r2SCAN meta-GGA predicts that Au₂AsPO₈ in C2 has a Hill shear modulus of 16.96 GPa, a Young's modulus (Voigt–Reuss–Hill average) of 42.97 GPa, a mixing enthalpy with respect to C2/c AuPO₄ and C2/c AuAsO₄ of 4.224 meV/atom, a ν_H of 0.267, an aggregate compressional wave velocity V_P of 3.003 km s⁻¹ and a transverse elastic wave velocity in the polycrystal of 1.693 km s⁻¹.
SevenNet-l3i5 (machine-learned potential) gives Co₄Ba₄Si₃Ge in I4mm (remark: doubtful: it relaxed to a cell whose proportions differ from the given one's by over 8%) a Hill shear modulus of 15.87 GPa, a Young's modulus (Voigt–Reuss–Hill average) of 41.73 GPa, a highest zone-center phonon frequency of the computed cell of 325.3 cm^-1, a ν_H of 0.315, an aggregate compressional wave velocity V_P of 3.340 km s⁻¹ and a transverse elastic wave velocity in the polycrystal of 1.736 km s⁻¹.
GFN1-xTB (tight binding) gives SnGe5Si2 in I-4 a Hill shear modulus of 34.26 GPa, a Young's modulus (Voigt–Reuss–Hill average) of 89.04 GPa, a single-crystal elastic constant C11 of 108.3 GPa, a single-crystal elastic constant C12 of 56.18 GPa, a single-crystal elastic constant C13 of 57.10 GPa and a single-crystal elastic constant C33 of 108.2 GPa.
PET-OMAD-S (machine-learned potential) gives GaAl₅Cu₂Ir₈ in Amm2 a Hill shear modulus of 102.7 GPa, a Young's modulus (Voigt–Reuss–Hill average) of 267.8 GPa, a highest zone-center phonon frequency of the computed cell of 376.6 cm^-1, a mixing enthalpy with respect to I4/mmm Ir₄CuGa₃ and I4/mmm Ir₄CuAl₃ of 1.727 meV/atom, a ν_H of 0.304 and an aggregate compressional wave velocity V_P of 4.983 km s⁻¹.
PET-OMAD-S (machine-learned potential) gives Sr₆Se₂TeS₃ in Cm a Hill shear modulus of 28.64 GPa, a Young's modulus (Voigt–Reuss–Hill average) of 71.03 GPa, a highest zone-center phonon frequency of the computed cell of 235.0 cm^-1, a mixing enthalpy with respect to P-3m1 Sr₃SeTe₂ and P-3m1 Sr₃SeS₂ of 18.98 meV/atom, a ν_H of 0.240 and an aggregate compressional wave velocity V_P of 4.405 km s⁻¹.
SevenNet-l3i5 (machine-learned potential) predicts that Pd₅PtGeSi₂ in Amm2 has a Hill shear modulus of 33.15 GPa, a Young's modulus (Voigt–Reuss–Hill average) of 93.33 GPa, a ν_H of 0.408, an aggregate compressional wave velocity V_P of 4.496 km s⁻¹, a transverse elastic wave velocity in the polycrystal of 1.774 km s⁻¹ and a Θ_D (elastic) of 242.7 K.
r2SCAN meta-GGA gives Ba3SrCu2Si4O14 in Cm a Hill shear modulus of 43.79 GPa, a Young's modulus (Voigt–Reuss–Hill average) of 113.6 GPa, a highest spin moment of any atom of 0.700 Bohr magnetons, a mixing enthalpy with respect to P-421m Ba₂CuSi₂O₇ and P-421m Sr₂CuSi₂O₇ of -0.610 meV/atom, a ν_H of 0.297 and an aggregate compressional wave velocity V_P of 5.827 km s⁻¹.
PET-MAD-S 1.6+D3(BJ) (machine-learned potential) predicts that InSbSTe₂ in Pm has a Hill shear modulus of 14.31 GPa, a Young's modulus (Voigt–Reuss–Hill average) of 37.47 GPa and a ν_H of 0.309.
MACE-MPA-0 (machine-learned potential) predicts that Mg₃CaBa₂ in P4/mmm has a Hill shear modulus of 12.40 GPa, a Young's modulus (Voigt–Reuss–Hill average) of 30.16 GPa, a single-crystal elastic constant C11 of 27.99 GPa, a single-crystal elastic constant C12 of 14.79 GPa, a single-crystal elastic constant C13 of 12.28 GPa and a single-crystal elastic constant C33 of 25.17 GPa.
MACE-MPA-0+D3(BJ) (machine-learned potential) predicts that W3Mo2S5Se5 in Cm has a Hill shear modulus of 43.04 GPa, a Young's modulus (Voigt–Reuss–Hill average) of 106.0 GPa and a ν_H of 0.231.
MACE-MPA-0 (machine-learned potential) gives La2Co2Pb3GeSi2 in C2 a Hill shear modulus of 24.27 GPa, a Young's modulus (Voigt–Reuss–Hill average) of 65.47 GPa, a highest zone-center phonon frequency of the computed cell of 352.6 cm^-1, a mixing enthalpy with respect to I4mm LaCoGe₂Si and I4mm LaCoPb₂Si of 38.3 meV/atom, a ν_H of 0.349 and an aggregate compressional wave velocity V_P of 3.517 km s⁻¹.
PET-OMat-S (machine-learned potential) predicts that Pd₈Fe₂Sb in C2/m has a Hill shear modulus of 41.10 GPa, a Young's modulus (Voigt–Reuss–Hill average) of 112.5 GPa, a ν_H of 0.369, an aggregate compressional wave velocity V_P of 4.307 km s⁻¹, a transverse elastic wave velocity in the polycrystal of 1.964 km s⁻¹ and a Θ_D (elastic) of 265.1 K.
PET-OMAD-S (machine-learned potential) predicts that GaInNAs in Pmc2₁ has a Hill shear modulus of 40.07 GPa, a Young's modulus (Voigt–Reuss–Hill average) of 105.1 GPa, a ν_H of 0.311, a Vickers hardness predicted by an empirical model of 6.051 GPa, an aggregate compressional wave velocity V_P of 4.892 km s⁻¹ and a transverse elastic wave velocity in the polycrystal of 2.563 km s⁻¹.
MACE-MPA-0 (machine-learned potential) predicts that Ag₄Y₄Se₃STe₄ in Pm has a Hill shear modulus of 14.19 GPa, a Young's modulus (Voigt–Reuss–Hill average) of 38.97 GPa, a highest zone-center phonon frequency of the computed cell of 251.8 cm^-1, a mixing enthalpy with respect to R-3m YAgSeTe and R-3m YAgSTe of 1.933 meV/atom, a ν_H of 0.374 and an aggregate compressional wave velocity V_P of 3.441 km s⁻¹.
MACE-MPA-0+D3(BJ) (machine-learned potential) predicts that Mg6NiO8 in Fm-3m has a Hill shear modulus of 88.07 GPa, a Young's modulus (Voigt–Reuss–Hill average) of 218.9 GPa, a single-crystal elastic constant C11 of 247.1 GPa, a single-crystal elastic constant C12 of 89.16 GPa, a single-crystal elastic constant C44 of 94.72 GPa and a ν_H of 0.243.
PET-OMat-S (machine-learned potential) predicts that CuIr in C2/m has a Hill shear modulus of 82.33 GPa, a Young's modulus (Voigt–Reuss–Hill average) of 219.1 GPa, a ν_H of 0.331, an aggregate compressional wave velocity V_P of 4.534 km s⁻¹, a transverse elastic wave velocity in the polycrystal of 2.280 km s⁻¹ and a Θ_D (elastic) of 320.4 K.
GGA-PBEsol predicts that Rh₃Fe₅ in Im-3m has a Hill shear modulus of 97.71 GPa, a Young's modulus (Voigt–Reuss–Hill average) of 255.0 GPa, a single-crystal elastic constant C11 of 305.5 GPa, a single-crystal elastic constant C12 of 174.3 GPa, a single-crystal elastic constant C44 of 127.6 GPa and a ν_H of 0.305.
CHGNet 0.3.0 (machine-learned potential) predicts that Ca2Fe2O4BrCl in Cm has a Hill shear modulus of 18.57 GPa, a Young's modulus (Voigt–Reuss–Hill average) of 49.45 GPa, a highest zone-center phonon frequency of the computed cell of 513.1 cm^-1, a mixing enthalpy with respect to C2/m CaFeO₂Cl and C2/m CaFeO₂Br of 1.110 meV/atom, a ν_H of 0.332 and an aggregate compressional wave velocity V_P of 4.567 km s⁻¹.
HSE06 hybrid DFT gives MgGaAlSe2S2 in C2 a Hill shear modulus of 22.49 GPa, a Young's modulus (Voigt–Reuss–Hill average) of 57.08 GPa, a ν_H of 0.269, an aggregate compressional wave velocity V_P of 4.556 km s⁻¹, a transverse elastic wave velocity in the polycrystal of 2.561 km s⁻¹ and a Θ_D (elastic) of 295.2 K.
PET-OMat-S (machine-learned potential) predicts that IrCoNi2Al4 in I4mm has a Hill shear modulus of 67.71 GPa, a Young's modulus (Voigt–Reuss–Hill average) of 179.9 GPa, a single-crystal elastic constant C11 of 289.2 GPa, a single-crystal elastic constant C12 of 69.79 GPa, a single-crystal elastic constant C13 of 162.5 GPa and a single-crystal elastic constant C33 of 203.0 GPa.
PET-OMat-S (machine-learned potential) gives Cu₈Ge in I4/mmm a Hill shear modulus of 40.41 GPa, a Young's modulus (Voigt–Reuss–Hill average) of 109.6 GPa, a single-crystal elastic constant C11 of 199.5 GPa, a single-crystal elastic constant C12 of 67.40 GPa, a single-crystal elastic constant C13 of 113.8 GPa and a single-crystal elastic constant C33 of 152.5 GPa.
MACE-MPA-0 (machine-learned potential) gives Rb₈SiGeO₈ in P1 a Hill shear modulus of 6.93 GPa, a Young's modulus (Voigt–Reuss–Hill average) of 19.42 GPa, a highest zone-center phonon frequency of the computed cell of 800.1 cm^-1, a mixing enthalpy with respect to P-1 Rb₄SiO₄ and P-1 Rb₄GeO₄ of 1.084 meV/atom, a ν_H of 0.401 and an aggregate compressional wave velocity V_P of 3.274 km s⁻¹.
PET-OMat-S (machine-learned potential) predicts that ZnCuPd₃ in Cmcm has a Hill shear modulus of 44.72 GPa, a Young's modulus (Voigt–Reuss–Hill average) of 121.9 GPa, a ν_H of 0.363, an aggregate compressional wave velocity V_P of 4.468 km s⁻¹, a transverse elastic wave velocity in the polycrystal of 2.071 km s⁻¹ and a Θ_D (elastic) of 286.3 K.
MACE-MPA-0 (machine-learned potential) predicts that Sn₂Ca₆O in P-3m1 has a Hill shear modulus of 25.07 GPa, a Young's modulus (Voigt–Reuss–Hill average) of 61.81 GPa, a single-crystal elastic constant C11 of 84.39 GPa, a single-crystal elastic constant C12 of 26.39 GPa, a single-crystal elastic constant C13 of 14.65 GPa and a single-crystal elastic constant C33 of 70.21 GPa.